Simulation summary

According to G0W0@ωB97X-D3(BJ)//ωB97X-D3(BJ), gaseous GeBr2I2 (name: dibromodiiodogermane) (remark: not checked against measurements) has a binding energy of occupied level 10 (counted from the highest, with levels of like energy grouped) of 21.6 eV, a binding energy of occupied level 11 (counted from the highest, with levels of like energy grouped) of 22.2 eV, a binding energy of occupied level 12 (counted from the highest, with levels of like energy grouped) of 24.4 eV and a binding energy of occupied level 13 (counted from the highest, with levels of like energy grouped) of 25.0 eV.